Calculated properties

Crystal, System, Functional, Remark, "Core-level Pt 4f7/2 binding energy (from the Fermi level, calibrated to one measured line) [eV]", Core-level Pt 4f7/2 binding-energy shift (relative to the substrate's own line) [eV]
clean Pt(111), "surface Pt atom (bonded to 9 Pt, and to Ge of the adsorbate; 0.1 Å above the adsorbate-free surface's top heavy atom) beside the adsorbed product of the step GeH4 → GeH3* + H*, surface coverage 0.94 nm⁻²", PBEsol ΔSCF on r2SCAN+rVV10 geometries, "its lab check passed, but had no case like this; the program warned about the relaxation's electronic state; the product may have lower forms", 71.29, 0.22